First-principles data

Hf₃TaSn₂ (P-3m1, no. 164) by r2SCAN meta-GGA -> volume 20.6 Å3/atom
cubic Mn₃B₇O₁₃Br, spins parallel by PBEsol+U -> calculated band-gap energy 3.46 eV
InGa2AlSb4 (I-4) by DFT (PBEsol) -> bulk modulus 50 GPa
As₂SSe₂ (R-3m, no. 166) by rev-vdW-DF2 -> elastic constant C13 21.70 GPa, elastic constant C33 41.54 GPa, elastic constant C44 20.60 GPa, Hill-averaged Poisson ratio 0.228
TiNiGe (P-62m, no. 189), +1.6% biaxial strain in the (10-10) plane, other dimensions held by revTPSS -> density of states N(E) averaged over approximately EF ± 0.2 eV 0.680 states/eV per atom
CuIn₂S₄ (I-4, no. 82) by vdW-DF2 -> calculated band-gap energy 0.00 eV
Mg3Cd3Se5Te (P3m1) by r2SCAN meta-GGA -> conduction-band effective mass 0.16 m_e
Mg₂PN₃ (Cmce, no. 64) by r2SCAN meta-GGA -> conduction-band effective mass 0.43 m_e
Sr₃Cu₂Zn₂As₄ (P-3m1, no. 164) by HSE06 hybrid DFT (remark: doubtful: it includes the strain energy of another functional's geometry) -> formation enthalpy -0.88 eV atom⁻¹
SrRhIrGe₂ (I-4m2, no. 119), +0.5% biaxial strain in the (110) plane by HSE06 hybrid DFT -> calculated band-gap energy 0.00 eV
TiMo₃Se₅Te₃ (Cm, no. 8) by r2SCAN+D3(BJ) -> density of states N(E) averaged over approximately EF ± 0.4 eV 0.365 states/eV per atom
Ti3MoCo2Si3 (Amm2), +2% biaxial strain in the (001) plane by r2SCAN+rVV10 -> density of states N(E) averaged over approximately EF ± 0.2 eV 0.582 states/eV per atom
Sr₂CaCl₆ (C2/m, no. 12) by DFT (PBEsol) (remark: without LO-TO splitting) -> highest optical phonon frequency at Γ 282 1/cm
Ni₅In₂ (Cccm, no. 66), +1.5% biaxial strain in the (001) plane by PET-OMat-S (machine-learned potential) -> total energy per atom referenced to zero strain 4.140 meV atom⁻¹, mean in-plane stress σ∥ (positive = tensile) 3.205 GPa
CrGeO4 (P-421m) by r2SCAN meta-GGA -> calculated band-gap energy 0.00 eV
BaAu (Pnma), +1.5% uniaxial strain along [010], other dimensions held by PET-MAD-S 1.6 (machine-learned potential) -> total energy per atom referenced to zero strain 1.130 meV atom⁻¹, uniaxial stress (+ tensile, − compressive) 0.728 GPa